{"compound": "hexagonal hafnium diboride", "system": "T = 600 K", "method": "DFT-r2SCAN", "cubic forces at classical thermal displacements percent of harmonic": 15, "four phonon percent of heat carrying phonons scattering": 5, "tunnelling percent of conductivity": 0.00}
{"compound": "InSiTe3", "space_group": "#12", "system": "T = 300 K", "method": "r2SCAN+rVV10", "cubic forces at classical thermal displacements percent of harmonic": 18, "four phonon percent of heat carrying phonons scattering": 6, "tunnelling percent of conductivity": 4}
{"compound": "LaScGe2O7", "space_group": "#5", "system": "T = 300 K", "method": "DFT-r2SCAN", "cubic forces at classical thermal displacements percent of harmonic": 15, "four phonon percent of heat carrying phonons scattering": 13, "tunnelling percent of conductivity": 9}
{"compound": "SrGe2P2", "space_group": "#105", "system": "T = 300 K", "method": "DFT-r2SCAN", "cubic forces at classical thermal displacements percent of harmonic": 18, "four phonon percent of heat carrying phonons scattering": 12, "tunnelling percent of conductivity": 16}
{"compound": "SrMgSi", "space_group": "#62", "system": "T = 300 K", "method": "DFT-r2SCAN", "cubic forces at classical thermal displacements percent of harmonic": 18, "four phonon percent of heat carrying phonons scattering": 5, "tunnelling percent of conductivity": 4}
{"compound": "GeSe", "space_group": "R-3m", "system": "at 300 K", "method": "r2SCAN+rVV10", "cubic forces at classical thermal displacements percent of harmonic": 19, "four phonon percent of heat carrying phonons scattering": 6, "tunnelling percent of conductivity": 1}
{"compound": "Sr2CdAs2", "space_group": "Cmc21", "system": "at 300 K", "method": "r2SCAN+rVV10", "cubic forces at classical thermal displacements percent of harmonic": 19, "four phonon percent of heat carrying phonons scattering": 5, "tunnelling percent of conductivity": 7}
{"compound": "LiRaYS3", "space_group": "#63", "system": "T = 600 K", "method": "DFT-r2SCAN", "cubic forces at classical thermal displacements percent of harmonic": 26, "four phonon percent of heat carrying phonons scattering": 17, "tunnelling percent of conductivity": 12}